Calculated properties

formula & symmetry & case & method & remark & result \\
\hline
ScPtSn & P-62c & - & DFT (r2SCAN) & - & total magnetic moment per atom 0.00 μ_B/atom \\
Y3SnTe2 & C2/c & (131) surface & r²SCAN+rVV10 & - & surface energy 0.68 J/m2 \\
A-type Dy2O3 & - & interstitial oxygen (O_i) & the study of a defect in DD-RSH-CAM (with r²SCAN's lattice and size correction) & 4f levels left out & DD-RSH-CAM donor ionization energy 5.95 eV; DD-RSH-CAM acceptor transition level of the defect relative to the valence band maximum 3.57 eV; DD-RSH-CAM energy separation between the deepest defect level and the nearer of the VBM and CBM 3.35 eV \\
tetragonal Cd4MnTe5 & I-4, no. 82 & face: (1 3 1) & r²SCAN+rVV10 & - & area fraction of {131} facets in the Wulff shape 0.0 % \\
tetragonal Ag2AlBSe4 & I-4, no. 82 & - & DFT (r2SCAN) & - & density 5.42 g/cc; energy relative to the most stable decomposition products 38 meV per atom; cohesion energy 3.63 eV atom⁻¹ \\
hexagonal Al3CuEr3Si2 & P-62m, no. 189 & (11-20) surface plane & DFT (LDA) & - & surface energy 1.57 J/m2 \\
monoclinic CO3Zr8 & C2/m, no. 12 & (110) surface plane & DFT (r2SCAN) & - & surface energy 1.63 J/m2 \\
hexagonal CsO6ScSe2 & P6_3, no. 173 & - & r²SCAN+rVV10 & - & ΔHf -1.93 eV atom⁻¹ \\
cubic AlCuPd2 & Fm-3m, no. 225 & - & DFT (r2SCAN) & - & total magnetic moment per atom 0.00 μ_B/atom \\
Y2ZrN3 & Immm & - & DFT (r2SCAN) & - & elongation of the equilibrium morphology 1.01; flatness of the Wulff polyhedron 1.02; ⟨γ⟩_Wulff 1.27 J/m2; 5 nm particle formation energy -1.801 eV atom⁻¹; sphericity of the Wulff shape 0.81 \\
rhombohedral Ga2HgS2 & R-3m, no. 166 & - & hybrid DFT (HSE06) & - & calculated band-gap energy 1.60 eV \\
triclinic Cd8IrTe12Zn3 & P1, no. 1 & - & r²SCAN+rVV10 & - & atomic volume 31.9 Å³ per atom \\